Simulation summary

HfV3Si2C2 (P3m1) by PET-OMat-S (machine-learned potential) => enthalpy of formation -0.59 eV per atom
HfNb2Mo (P4/mmm), [001], [100] shear strain component = +3% by PET-OMAD-S (machine-learned potential) => minimum optical phonon frequency ω_min at the Γ point (imaginary modes negative) 100.8 cm-1
HfZrTi2S8 (P3m1) by rVV10 => computed Eg^dir 0.359 eV
MgSc2In (Pmmm) by HSE06 (remark: without LO-TO splitting) => highest phonon wavenumber at q = 0 (without LO–TO splitting) 254 cm-1
Zn2Cd3S3Se2 (R3m) by LDA => electron band mass 0.09 m₀
V2Tl (I4/mmm) by MACE-MPA-0 (machine-learned potential) => elastic stiffness coefficient c44 58.79 GPa, Poisson's ratio (Hill) 0.321, polycrystalline longitudinal sound velocity 4.263 km s⁻¹, transverse sound velocity vt of the polycrystalline aggregate 2.188 km s⁻¹, ΘD (elastic) 287.6 K
ordered Si0.5Sn0.5 (P6_3mc), -1.5% (0001) biaxial strain by r2SCAN+D3(BJ)+SOC => cell volume per atom 26.2 Å3/atom
Zn4AsPN6 (Cm), +1% (010) biaxial strain by PET-OMAD-S (machine-learned potential) => strain energy per atom 2.199 meV per atom, mean in-plane stress σ∥ (positive = tensile) 3.220 GPa